First-principles data

- HO₂⁻ oxidation of the Si–H bond in SiH₂(NH₂)-H in water (cluster model of H-rich nitride or polysilazane), 3 extra explicit H2O, [etchant] = 1 M, multistep oxidation pathway: LC-ωPBE-D3(BJ)/SMD//B3LYP-D4 (remark: this method missed its lab check) Gibbs energy of the fourth transition state relative to the separated reactants (H-O forms, Si-H breaks and O-O breaks, 25 °C) 75.0 kJ/mol, Gibbs energy of the product complex relative to the separated reactants (25 °C) -441.1 kJ/mol